Simulation summary

crystal, space group, theory, average distance between Mg and its 5 nearest neighbours [angstrom]
MgSnO3, P21/m, r2SCAN meta-GGA, 2.032